Compound, Space group, Theory, Remark, ω_max(Γ) [cm⁻¹]
cubic Al2IrRh, "Fm-3m, #225", PET-OMAD-S (machine-learned potential), without LO-TO splitting, 337